formula, space group, system, method, remark, result
orthorhombic HfGa, "Pbcm, #57", "r2SCAN structure, axes c < b < a", HSE06 + Boltzmann transport with a constant mean free path, not checked against measurements, "three-axis average of the transverse orbital MR at a field-mean free path product of 100 T nm 2.8 %; three-axis average of the transverse orbital MR at a field-mean free path product of 1000 T nm 73 %; longitudinal orbital MR (three-axis average, field × mean free path = 100 T nm) 1.4 %; longitudinal orbital MR (three-axis average, field × mean free path = 1000 T nm) 24 %"
BaIn, Cmcm, "r2SCAN structure, axes c < a < b", HSE06, -, "ρ₀λ product along a (constant mean free path approximation) 60.8 ×10⁻¹⁶ Ω m²; resistivity–mean free path product for transport along b, constant-λ approximation 71.9 ×10⁻¹⁶ Ω m²; (ρ₀λ)_c, constant mean free path 56.5 ×10⁻¹⁶ Ω m²; ρλ (constant λ, from direction-averaged σ) 62.4 ×10⁻¹⁶ Ω m²"
elementary step SiCl₃N(CH₃)₂* + * → N(CH₃)₂* + SiCl₃* on Si-terminated NbSi₂(101̄2), -, -, RPBE//rev-vdW-DF2, "the reactant is unbound in this method, so this means little", "intrinsic activation energy of the surface step, from the adsorbed reactant 1.61 eV"
the reaction TaNBr2* + H* → TaNBr* + HBr* on N-terminated ε-TaN(10-11), -, -, RPBE//rev-vdW-DF2, this method puts whole depositions too far uphill, ΔE_r (each adsorbed species calculated separately) 2.51 eV
clean Ru(0001), -, "reaction TiCl4 → TiCl3* + Cl* at a full inhibitor layer of acetic acid (bound by AcOH → C2H3O2* + ½ H2; 7.6 per nm²), 1.57 nm² cell", r2SCAN+rVV10, "not checked against measurements; the adsorbed precursor is ionized, so this holds only at about one per cell; the inhibitors move aside, over an unknown barrier", surface reaction barrier starting from the adsorbed state 2.17 eV
a-Si₃N₄ with F and NH after structural rearrangement, -, "one impact of a neutral 25 eV Ar atom, incident along the normal, aimed at a point 0.1 Å from the highest Si atom, on a line that passes 0.69 Å from F 0.6 Å above the top and 0.10 Å from Si 0.8 Å below the top, slab at 0 K, at the moment of the greatest force on the projectile", RPBE on r2SCAN geometries, "not checked against measurements; one trajectory, not a mean; a learned potential made the glass", potential energy relative to the slab at rest and the projectile at infinity 8.12 eV
"adsorption system of N₂H₄ on hydroxylated TiO₂(001) (anatase), 4.7 terminal OH nm^-2", -, "coverage 0.78 per nm², intact", HSE06-D3//r2SCAN+rVV10, not checked against measurements; the real surface's reconstruction is left out, ΔE_ads (negative means binding) -1.04 eV
4H-silicon carbide, -, "pair made of an interstitial fluorine atom and silicon-site aluminum (Fᵢ–Al_{Si}), 4H polytype, charge 0, Cs symmetry, local vibrational mode: the 4th highest of 4, mostly of atoms other than the defect's F and Al, in a phonon gap", r2SCAN, "its lab check passed, but had no case like this", "harmonic frequency 701 cm⁻¹; ω_harm (one ¹²C → ¹³C, 2.36 Å from defect Al) 682 cm⁻¹"
gaseous PO2F, -, name: fluorodioxophosphorus, binary-encounter-Bethe (BEB) theory on Hartree-Fock orbitals with an ωB97M-V threshold, not checked against measurements, total electron impact ionisation cross-section at 15 eV 0.176 Å²; total electron impact ionisation cross-section at 20 eV 0.921 Å²; total electron impact ionisation cross-section at 30 eV 2.69 Å²; total electron impact ionisation cross-section at 50 eV 4.62 Å²; total electron impact ionisation cross-section at 70 eV 5.41 Å²; total electron impact ionisation cross-section at 100 eV 5.71 Å²
amorphous HfO2 on amorphous Al2O3, -, O atom (bonded to 3 Hf at 2.06 to 2.12 Å; 1.5 Å from the defect's centre; 5.9 Å into the amorphous HfO2 from the interface) at interstitial H (charge +1; 4.7 Å into the amorphous HfO2 from the interface) in a stack, r2SCAN ΔSCF on HSE06 geometries, atoms' shifts narrowly missed their lab check; one small model of the interface, O 1s core-level shift relative to the same atom in the defect-free structure 0.46 eV
clean C54 TiSi₂(001) versus amorphous HfO₂ with 6.7 OH groups per nm², -, "initial uptake of tetrakis(dimethylamido)hafnium after the inhibitor 3-hexyne (100 Pa; a full layer wherever it stays), precursor at 10 Pa", transition-state theory on rev-vdW-DF2//r2SCAN+rVV10 (no better than guessing on published processes), "this method missed its lab check on sticking probabilities; first steps on ideal surfaces, not a film's selectivity; one patch of a glass that a learned potential made; the slab has a lower form; this approach missed its lab check on selectivity; uptake on TiSi2(001) is rough", log10(rate on TiSi₂(001) / rate on HfO₂) at 150 °C -24.6; log10(rate on TiSi₂(001) / rate on HfO₂) at 250 °C -22.0; log10(rate on TiSi₂(001) / rate on HfO₂) at 350 °C -20.1
reaction Al(Me-amd)* → Al* + Me-amd* on Rh(111), -, "Me-amd: N,N'-dimethylacetamidinate", harmonic transition-state theory on RPBE//rev-vdW-DF2, -, log10(k_f/s⁻¹) at 200 °C -6.9; log10(k_f/s⁻¹) at 300 °C -3.9; log10(k_f/s⁻¹) at 400 °C -1.8; log10 of the backward rate constant in site⁻¹ s⁻¹ at 300 °C and unit coverages 9.7
"amorphous multicomponent oxide with In, Ga and Zn cations in a mole ratio of 3:1:1", -, "O atom (bonded to 2 In, 1 Ga and 1 Zn; 3.57 Å from the defect) at an O vacancy holding two H (charge 0; as two H on metals; the missing O was bonded to 3 In; nearest metals In at 2.0 Å, In at 2.2 Å, In at 2.5 Å, Zn at 2.6 Å and In at 3.6 Å)", LAK on r2SCAN geometries, such values missed their lab check; a learned potential made the glass, ¹⁷O C_Q 2.92 MHz
bare W(110), -, "HfCl4 adsorbed on a full inhibitor layer of diethyl disulfide (bound by Et2S2 → 2 C2H5S*; 2.7 per nm²), less one molecule per cell,, 1.48 nm² cell", optB88-vdW//r2SCAN+rVV10, not checked against measurements; it binds more strongly between the inhibitors, molecular ΔE_ads (negative for binding) -0.71 eV
decomposition of AlH(CH₃)₂* to Al(CH₃)₂* + H* over Al/Ni-terminated NiAl(110) in the presence of coadsorbed CO (8.5 nm⁻²), -, 0.94 nm² cell, harmonic transition-state theory on rev-vdW-DF2, this method missed its lab check on clean surfaces' barriers, log10(k_f/s⁻¹) at 200 °C 10.0; log10(k_f/s⁻¹) at 300 °C 10.4; log10(k_f/s⁻¹) at 400 °C 10.7
amorphous SiO2 with 4.1 OH per nm², -, "reaction HCOOH → O2CH* + H* (by O-H scission, opening one of the surface's Si-O bonds), 1.45 nm² cell, gas at 10 Pa", transition-state theory on r2SCAN+rVV10, this method missed its lab check on sticking probabilities; a lower path may exist; one patch of a glass that a learned potential made; the slab has a lower form; with estimated vibrations, log10 of the frequency factor for reaction of the adsorbed molecule in s⁻¹ at 250 °C 11.9; log10 of the forward rate constant from the adsorbed state (s⁻¹) at 250 °C 0.8
O2 adsorbed on bare monoclinic HfO2(001), -, "coverage 0.95 per nm², intact", rev-vdW-DF2//r2SCAN+rVV10, "not checked against measurements; the surface is metastable, as it has a lower form", ΔE_ads (negative means binding) -0.30 eV
fifth transition state in the aqueous cleavage of the Si-N bond of Si(NH2)2F-NHSiH3 (a cluster model of silicon nitride) by HF, -, "6 further explicit waters, etchant at 1 mol/L, associative path; at this point: H transfer", B3LYP-D4/C-PCM, -, d(Si–N) for the bond to the leaving group 1.890 angstrom; magnitude of the imaginary frequency ν‡ 493 cm⁻¹
SiH₃SiH₂SiH₂(a) → SiH₂SiH₂(a) + SiH₃(a) on the (110) face of CsCl-prototype RuSi terminated by both Ru and Si, -, -, harmonic transition-state theory on rev-vdW-DF2, this method missed its lab check on barriers; a bond is so stretched that an adsorbate may be little more than its pieces; the saddle has no imaginary mode on a rigid slab; an earlier saddle may be higher; further bonds break past the saddle, log10 of the backward rate constant in site⁻¹ s⁻¹ at 300 °C and unit coverages 3.1
"XeF2 adsorbed on Ge(100)-(2×1), with one H on each dimer atom", -, "coverage 0.78 per nm², reacted: split into Xe (unbound) and 2 × F (on Ge), 2 Xe-F bonds opened", r2SCAN+rVV10, not checked against measurements; other products may be lower, E_ads for reactive adsorption from the gas phase (negative if exothermic) -5.25 eV
Si(110) surface with each topmost Si atom bonded to one H atom, -, "etch step (*Si)(*SiH)SiF2 + H2O(g) → (*SiH)SiF2(OH) + *SiH (H2O breaking the Si-Si back bond; once the site has reacted with 1 HF), 1.25 nm² cell", HSE06-D3(BJ)//r2SCAN+rVV10 with a ωB97M-V cluster correction, not checked against measurements, adsorption energy of the pre-reaction complex (negative if exothermic) -0.20 eV; energy of the product state with respect to the non-interacting reactants -1.64 eV
the aqueous cleavage of the Sn-O bond of Sn(OH)3-OSn(OH)3 (a cluster model of SnO2) by F⁻, -, "6 further explicit waters, etchant at 1 mol/L, a path on which the metal first binds the new group", ωB97M-V/SMD//B3LYP-D4, "this method missed its lab check; rough, as its top isn't a saddle; a lower path may exist; the metal has fewer neighbors than in many solids, so may react far more easily than its film; the metal may hold too few waters; ωB97M-V's barriers on metals are below measured ones; forms with a further bridge, which can be much lower, were left out", "largest free energy barrier at 25 °C measured from the reactants or any preceding minimum 84.6 kJ/mol; log10 k (Eyring, per bond, k in s⁻¹, 25 °C, 1 M etchant) -2.0"
amorphous GaZnO_x (Ga/Zn = 1/5), -, "Ga atom (neighbours O at 1.82, 1.84, 1.88 and 1.93 Å; nearest metal Zn at 3.03 Å; 4.77 Å from the defect) at an O vacancy (charge +1; the missing O was bonded to 2 Ga and 1 Zn; nearest metals Ga at 1.8 Å, Ga at 2.0 Å, Zn at 2.6 Å, Zn at 3.0 Å and Zn at 3.4 Å)", HSE06 on r2SCAN geometries, a learned potential made the glass; this form is never the stable one in HSE06, integrated s spin density within the atom's PAW sphere 0.003 electrons; on-site p spin magnetisation within the PAW radius 0.005 electrons; d spin density integrated over the atom's PAW sphere 0.001 electrons
low-density a-InGaZnO₄ model with ρ = 5.53 g·cm⁻³, -, "In atom (with a share of the trapped electrons; neighbours O at 2.08, 2.18 and 2.18 Å; nearest metal In at 2.87 Å; 2.18 Å from the defect) at an O vacancy (charge 0; the missing O was bonded to 3 In and 1 Ga; nearest metals In at 2.2 Å, Ga at 2.2 Å, In at 2.4 Å, In at 2.8 Å and In at 3.0 Å)", HSE06 ΔSCF on r2SCAN geometries, not checked against measurements; a learned potential made the glass, core-electron binding energy shift ΔCEBE of In 3d from the In mean in the defect-free film 0.60 eV